Simulation summary

* CO on fluorinated bixbyite Y2O3(111) (9.3 F/nm²), coverage 0.52 per nm², intact: r2SCAN+rVV10 (remark: one of several forms of this termination) shortest adsorbate–surface C–Y distance 2.75 angstrom, maximum adsorption-induced C–O bond length change -0.004 angstrom